DFT results

HSE gives the point defect Nb_Ta in HfTaN [#129] (1 in 8) (remark: doubtful: it includes the strain energy of another functional's geometry) an energy of substitution of -0.02 eV. r²SCAN predicts that the point defect As_Bi (site 3 of 3) in BiTeO4 [#1] (1 in 8) has an energy of substitution of 0.65 eV. HSE gives the point defect Li_Mg (next to 1 Ca and 11 Mg) in CaMg8 [#139] (1 in 24) an energy of substitution of -0.04 eV. MACE-MPA-0+D3(BJ) (machine-learned potential) gives the point defect N_O in Ca4PdO6 [#167] (1 in 24) an energy of substitution of 4.84 eV. PET-OMAD-S (machine-learned potential) predicts that the point defect Zn_In (next to 2 As and 2 P) in In4AlPAs4 [#119] (1 in 12) has an energy of substitution of 0.36 eV. r²SCAN predicts that Hg substituting for Al (next to 2 P and 2 Sb) in Al3P2Sb [I-4m2] (1 in 15) has an energy of substitution of 1.57 eV. GAM predicts that the point defect Au_Zn (11-fold site) in LaPt4Zn6 [#187] (1 in 18) (remark: doubtful: it includes the strain energy of another functional's geometry) has an energy of substitution of 0.56 eV. GGA-PBEsol predicts that the point defect Zn_Au (site 1 of 3) in Y4PtAu3 [#25] (1 in 12) has an energy of substitution of 1.09 eV. HSE predicts that Mo substituting for Ag in hcp Ag [P63/mmc] (1 in 36) has an energy of substitution of 2.34 eV. HSE predicts that the point defect In_B in RbBC4N4 [#88] (1 in 4) (remark: doubtful: it includes the strain energy of another functional's geometry) has an energy of substitution of 2.04 eV. HSE gives Pb substituting for As in a sheet of SnAsTe3 (1 in 7) (remark: doubtful: the cells may differ in a second way, such as a distortion that only some of them made, so their differences needn't come from the stated change) an energy of substitution of -0.86 eV. r²SCAN gives the point defect Ru_Ag in beta-AgAlO2 (1 in 8) an energy of substitution of 2.54 eV. GGA-PBEsol gives the point defect Sb_Nb in palmierite-type Ba3Nb2O8 (1 in 4) an energy of substitution of 5.14 eV. SevenNet-0 (machine-learned potential) predicts that the point defect I_Te (3-fold site) in Chevrel-phase Mo3Te4 (1 in 16) has an energy of substitution of -0.23 eV. GGA-PBEsol predicts that the point defect Br_Te (site 2 of 2) in Pd13Te3 [#227] (1 in 6) has an energy of substitution of 1.74 eV. MS0 predicts that the point defect Nb_Zn in B1 ZnO (1 in 16) has an energy of substitution of 0.83 eV. SevenNet-l3i5 (machine-learned potential) gives the point defect Bi_Cd in CdGe2O5 [#2] (1 in 4) an energy of substitution of 0.33 eV. r2SCAN+D3(BJ) predicts that Sn substituting for Sb (site 3 of 4) in In6PAsSb4 [P1] (1 in 8) (remark: doubtful: it includes the strain energy of another functional's geometry) has an energy of substitution of 0.85 eV. r2SCAN+D3(BJ)-ATM gives the point defect Zn_Al in Ga3AlP2As2 [#115] (1 in 4) an energy of substitution of 1.36 eV. HSE predicts that the point defect W_Sn in Sn6SiO8 [#119] (1 in 12) (remark: doubtful: it includes the strain energy of another functional's geometry) has an energy of substitution of 3.91 eV. r²SCAN predicts that the point defect N_O (6-fold site) in orthorhombic La2CoO4 (1 in 16) has an energy of substitution of 3.02 eV. HSE predicts that the point defect Si_Al (next to 6 Al and 4 Ni) in CaNi5Al7 [#5] (1 in 14) has an energy of substitution of -0.12 eV. GGA-PBEsol gives I substituting for S in Zn3SSe2 [Cc] (1 in 6) (remark: doubtful) an energy of substitution of 2.31 eV. mBEEF predicts that Hf substituting for Sr (site 3 of 3) in Sr5CaZn6 [C2/m] (1 in 15) (remark: doubtful: it includes the strain energy of another functional's geometry) has an energy of substitution of 0.68 eV.